Compound  Space group  System  Functional  Result
rhombohedral BaSrPdGa  R3m  -  DFT-LDA  near-Fermi-level density of states (DOS, window half-width ≈ 0.2 eV) 0.978 states/eV per atom; average band velocity magnitude at EF 3.167 10⁵ m/s
FrRuF6  R-3  -  HISS  total magnetic moment per atom 0.38 Bohr magnetons per atom
monoclinic SrGaTaO5  C2/c  -  DFT (PBEsol)  theoretical band gap 3.60 eV
orthorhombic ZrTa2C  Cmmm  +2% biaxial strain in the (001) plane  r2SCAN meta-GGA  near-Fermi-level density of states (DOS, window half-width ≈ 0.2 eV) 0.572 states/eV per atom; average band velocity magnitude at EF 3.648 10⁵ m/s; E(ε) − E(0) 17.27 meV atom⁻¹; average in-plane stress (σxx + σyy)/2 (tensile > 0) 8.104 GPa